Calculated properties

We ran RPBE ΔSCF on r2SCAN+rVV10 geometries on an O atom (in C2H2F3O2; bonded to C, and to 3 Ru of the surface) of reacted CF3COOH (turned into C2H2F3O2 (with H from the slab, on Ru)) on Ru(0001) fully covered with fcc-site H (θ = 0.99 nm⁻²) (remark: its lab check passed, but had no case like this; other products may be lower) and found that its core-level O 1s binding energy (from the Fermi level, calibrated to one measured line) is 531.33 eV. When H(i)–N(O) in alpha-Al2O3 [#167] (charge 0, C1 symmetry, atom: the defect's H, with 1 N as neighbours) is calculated with r²SCAN, the single-atom (Einstein) wavenumber (stiffest axis, with all other atoms held) is 3285 cm-1, the single-atom (Einstein) wavenumber (middle axis, with all other atoms held) is 1234 cm-1 and the single-atom (Einstein) wavenumber (softest axis, with all other atoms held) is 871 cm-1. When a Zn atom (bonded to 4 O; 3.28 Å from the defect) at an O vacancy (charge 0; the missing O was bonded to 1 In and 2 Ga; nearest metals Ga at 1.7 Å, In at 2.0 Å, Ga at 2.1 Å, Ga at 3.0 Å and Zn at 3.3 Å) in InGaZnO4 quenched into the amorphous state at 270 K ps⁻¹ is calculated with HSE06 on r2SCAN geometries (remark: such values missed their lab check; a learned potential made the glass), the quadrupole coupling C_Q of ⁶⁷Zn is 28.5 MHz. We ran r²SCAN on an O atom (bonded to 2 In and 1 Ga; 3.00 Å from the defect) at interstitial H (charge -1; as H on metal; nearest metals Ga at 1.7 Å, In at 2.0 Å, Ga at 2.7 Å, In at 3.3 Å and In at 3.3 Å) in amorphous In-Ga mixed oxide with a molar In-to-Ga ratio of 1:1 (remark: not checked against measurements; a learned potential made the glass; usually not the lowest form at this charge; without the cell's charged background, about 0.2 eV higher per unit of positive charge; with the core hole its sign may differ) and found that its initial-state O 1s binding-energy shift (relative to its element's mean in the defect-free film) is -0.47 eV and its initial-state O 1s binding-energy shift (relative to the same atom without the defect) is -0.04 eV. We ran r2SCAN+rVV10 on Zr(NMe2)4 adsorbed on bare C54-TiSi2(001) (molecularly adsorbed at 0.64 per nm²) (remark: the thin slab distorts; the surface is metastable, as it has a lower form; a bond of the surface opens) and found that its deformation energy of the surface is 0.93 eV, its deformation energy of the adsorbate is 2.30 eV, its interaction energy of the deformed adsorbate and surface is -6.85 eV and its nonlocal dispersion term of the adsorption energy is -1.04 eV. We ran B3LYP-D4/C-PCM on the intermediate in the aqueous cleavage of the Si-Si bond of SiH2(OH)-SiH2BH3⁻ (a cluster model of boron-doped silicon) by HF (3 further explicit waters, etchant at 1 mol/L, associative path; at this point: adduct) and found that its Si-Si distance (bond to the leaving group) is 2.361 Å, its Si-F distance (new bond) is 1.940 Å and its angle between the new bond and the bond to the leaving group is 88 degrees. When Mn on Mo's site in free-standing monolayer 2H-MoSe2 is calculated with dielectric-dependent range-separated hybrid r2SCAN (remark: such values missed their lab check), the transition level above valence band (+1/0) is 0.82 eV, the transition level below conduction band (+1/0) is 1.62 eV, the transition level relative to the vacuum level (+1/0) is -5.17 eV, the transition level above valence band (0/-1) is 1.61 eV, the transition level below conduction band (0/-1) is 0.82 eV and the transition level relative to the vacuum level (0/-1) is -4.37 eV. We ran PBE0-D3(BJ) on the gas-phase reaction SiCpF3 → SiF3 + Cp (remark: not checked against measurements) and found that its bond dissociation enthalpy at 298 K is 330.0 kJ/mol and its reaction entropy at 298 K and 1 bar is 189 J/(mol K). When BF3 on β-Si3N4(0001) with 6.0 F and 6.0 NH per nm² (molecularly adsorbed at 0.67 per nm²) is calculated with r2SCAN+rVV10, the net Bader charge on the adsorbate is -0.01 e and the vacuum level shift on adsorption is 0.03 eV. When the reaction AlH2(CF3)(g) + e⁻ → AlH2⁻(g) + CF3(g) is calculated with PBE0-D3(BJ)//ωB97X-D3(BJ) (remark: not checked against measurements), the thermochemical threshold energy at 0 K is 2.16 eV. We ran r²SCAN on a free-standing 1.28 nm diameter [110] nanowire of Al [Fm-3m] (23 atoms per repeat) (remark: not checked against measurements) and found that its excess energy over the bulk crystal (0 K) is 0.338 eV/atom and its excess energy per nominal surface area (0 K) is 1.10 J/m². When delafossite CoPtO2 (crystal structure from r2SCAN) is calculated with HSE06 + Boltzmann transport with a constant relaxation time (remark: the same calculation in r2SCAN missed its lab check on Hall coefficients for a constant mean free path; the mean Hall coefficient's sign depends on the scattering that is assumed; may not be converged; so anisotropic that a polycrystal's value can lie far from the mean; numerically unsure, as it hardly conducts in one direction), the ordinary weak-field Hall coefficient at 295 K (negative if electron-like) (field along a) is 0.672 ×10⁻¹⁰ m³/C, the ordinary weak-field Hall coefficient at 295 K (negative if electron-like) (field along c) is -3.08 ×10⁻¹⁰ m³/C and the ordinary weak-field Hall coefficient at 295 K (negative if electron-like) (averaged over directions) is -0.580 ×10⁻¹⁰ m³/C. We ran PBE0-D3(BJ)//ωB97X-D3(BJ) on the gas-phase electron-impact dissociative ionization e + H2NCH2CH2NH2 → CH2NH2⁺ + CH2NH2 + 2e (parent molecule: ethylenediamine) and found that its thermochemical threshold energy at 0 K is 9.41 eV. When the aqueous equilibrium [AlCl(H2O)5]²⁺ ⇌ [AlCl(OH)(H2O)4]⁺ + H⁺ is calculated with ωB97M-V/SMD//B3LYP-D4 with no outer waters and a literature proton hydration energy (remark: this method missed its lab check; the method's mean absolute error on like measurements is 4.1 log units), the pKa at 25 °C is -1.8 and the standard Gibbs energy of reaction at 25 °C is -10.4 kJ/mol. We ran optB88-vdW//rev-vdW-DF2 on the reaction RuF5* + AlH3* → AlH3F* + RuF4* on Al-terminated RuAl(100) (remark: this method puts whole depositions too far uphill) and found that its reaction energy (each species adsorbed separately) is -2.39 eV. We ran HSE06 ΔSCF on r2SCAN+rVV10 geometries on an N atom (bonded to 2 C and Hf, and to Si of the surface) of intact adsorbed Hf(NEtMe)4 on dried amorphous SiO2, with strained, exposed Si and 1.4 free OH per nm² (coverage 0.69 per nm²) (remark: not checked against measurements; one small patch, and a learned potential made the glass; the surface is metastable, as it has a lower form; at best metastable, as a reacted form is lower) and found that its core-level N 1s binding-energy shift (relative to N bonded to 2 C and Hf in gaseous Hf(NEtMe)4) is 2.12 eV. When a single gas-phase pair of neutral Mn and Bi atoms (spin-polarized (unrestricted), lowest state found) is calculated with scalar-relativistic r2SCAN, the expectation value of S² (2.4 Å apart) is 7.01. When the reaction Zr* + 4 F* + 4 Sn(acac)2(g) → Zr vacancy + Zr(acac)4(g) + 4 SnF(acac)(g) at a top Zr atom (originally bonded to already come out onto the surface, 6.4 Å from its site, and has 6 F) on fluorinated m-ZrO2(-111), F areal density 18.0 × 10¹⁴ cm⁻² (reconstructed surface, 1.33 nm² cell) is calculated with ωB97M-V//r2SCAN+rVV10 (remark: r2SCAN+rVV10 missed its lab check on which materials etch; the surface has many rebuilt forms, and lower ones may exist; the surface is metastable, as it has a lower form), the overall reaction energy per atom removed is 1.68 eV. When the aqueous cleavage of the Sn-O bond of Sn(CH3)(OH)2-OSn(OH)2CH3 (a cluster model of a tin-oxo resist) by NH3 (3 further explicit waters, etchant at 1 mol/L, a path on which the metal first binds the new group) is calculated with PBE0-D3(BJ)/SMD//B3LYP-D4 (remark: this method missed its lab check; includes the metal's uptake of water; the metal may hold too few waters; forms with a further bridge, which can be much lower, were left out), the Gibbs energy of the product complex relative to the separated reactants (25 °C) is -9.4 kJ/mol. We ran r2SCAN+rVV10 on the reaction Zn* + GeCl4(g) → [1 Ge in Zn's place, with 2 Cl adsorbed]* + ZnCl2(g) at a top Zn atom (originally bonded to 3 O) on bare wurtzite ZnO(10-10) (1.34 nm² cell) (remark: not checked against measurements) and found that its reaction energy of the conversion is -1.72 eV. We ran rev-vdW-DF2 on decomposition of adsorbed AlH(CH3)2F to adsorbed AlH(CH3)F and adsorbed CH3 on Al/Ir-terminated IrAl(110) (remark: this method puts whole depositions too far uphill; a bond is so stretched that an adsorbate may be little more than its pieces) and found that its reaction energy (each species adsorbed separately) is -0.33 eV. When the process ReO2F3(g) + e⁻ → ReOF3(g) + O⁺(g) + 2e⁻ is calculated with r2SCAN-D4//ωB97X-D3(BJ) (remark: not checked against measurements), the thermochemical threshold energy at 0 K is 19.85 eV. When a polar o-phase (Pca21) ZrO2 (101) film with 8 layers of metal ions and vacuum on both sides ([001] polar axis, adsorbate-free, equilibrium in-plane lattice, areas and face polarity taken before relaxation) is calculated with r2SCAN+rVV10 (remark: not checked against measurements; the film left that phase as it relaxed, and what it became depends on the search), the mean bond length of O bound to 2 cations (at the polarization's positive face) is 2.02 Å, the mean Bader charge of O bound to 2 cations (at the polarization's positive face) is -1.31 e, the mean bond length of O bound to 3 cations (at the polarization's positive face) is 2.11 Å and the mean Bader charge of O bound to 3 cations (at the polarization's positive face) is -1.30 e. We ran rev-vdW-DF2//r2SCAN+rVV10 on the reaction H(surface) + 1/2 Cl2(g) → Cl(surface) + 1/2 H2(g) on Si0.5Ge0.5(100)-(2×1), initially with one H on each dimer atom, in which 3.3 H per nm² have been swapped for Cl (1.23 nm² supercell) (remark: r2SCAN+rVV10 missed its lab check on metals; one random arrangement of the alloy) and found that its mean reaction energy (from zero up to this coverage) is -1.71 eV. We ran B2GP-PLYP-D3(BJ)//ωB97X-D3(BJ) on the gas-phase dissociation GeHMeCl → GeHMe + Cl (remark: not checked against measurements) and found that its bond dissociation energy at 0 K is 3.11 eV. We ran r2SCAN+rVV10 on the reaction Si-O + NH3 → Si-NH2 + H-O of one molecule with one Si-O bond in a-Al2SiO5 (single typical site, bond length 1.66 Å, target Si coordination: 4 O, leaving O coordination: 1 Si and 2 Al, angles to the bond at O: 106°, 116°) (remark: not checked against measurements; a learned potential made the glass; other bonds change too; the search is unsure in glasses with a metal) and found that its energy of the molecule beside the bond before it reacts (relative to the free gas and the empty glass) is -0.73 eV. We ran rev-vdW-DF2//r2SCAN+rVV10 on the reaction Hf(NEtMe)4 → C12H31HfN4* + H* (by C-H scission; Hf(NEtMe)4 = tetrakis(ethylmethylamido)hafnium) at a full inhibitor layer of 3-hexyne (bound by hexyne → C6H9* + ½ H2; 2.7 per nm²) on bare Cu(111) (1.48 nm² cell) (remark: not checked against measurements; a product has no bond to the surface, and might desorb; the inhibitors move aside, over an unknown barrier) and found that its reaction energy (from the separated reactants to the adsorbed products) is 0.76 eV. We ran r2SCAN-D4//ωB97X-D3(BJ) on the gas-phase dissociative electron attachment e⁻ + Ru(CNMe) → Ru + CNMe⁻ (as loosely held pieces) (CNMe: methyl isocyanide) (remark: not checked against measurements; an atom's spin-orbit lowering may be too small) and found that its thermochemical threshold energy at 0 K is 2.28 eV. When the gas-phase reaction PMe2(NMe2) → PMe2 + NMe2 is calculated with PBE0-D3(BJ), the P-N distance to the leaving ligand in the reactant is 1.705 Å, the total Wiberg-Mayer bond order to the leaving ligand is 0.93, the relaxed force constant of the bond that breaks is 345 N/m, the Bader charge on the leaving ligand in the reactant is -0.70 e and the electronic dissociation energy to unrelaxed fragments is 294 kJ/mol. When a Ga atom (bonded to 4 O; 3.29 Å from the defect) at interstitial H (charge -1; as a hydroxyl; nearest metals Ga at 2.6 Å, Ga at 2.6 Å, Ga at 2.8 Å, Ga at 2.9 Å and Ga at 3.1 Å) in amorphous Ga2O3 is calculated with r²SCAN (remark: such values missed their lab check; a learned potential made the glass; metals trap two of the electrons, and in HSE06 such forms are almost never as stable as charge +1; includes a lasting rearrangement of the glass), the quadrupole coupling C_Q of ⁷¹Ga is 17.4 MHz and the field-gradient asymmetry η is 0.76. When NH3* → NH2* + H* on the Si-terminated TaSi2(10-12) surface is calculated with optB88-vdW//rev-vdW-DF2 (remark: the same calculation in rev-vdW-DF2 missed its lab check), the activation barrier from the adsorbed reactant is 1.07 eV and the energy of the transition state relative to the gas-phase reactant is 0.20 eV. When the reaction GaH(PH3)⁺(g) → Ga(PH3)⁺(g) + H(g) is calculated with ωB97M-V//ωB97X-D3(BJ) (remark: not checked against measurements), the dissociation energy at 0 K is 0.77 eV.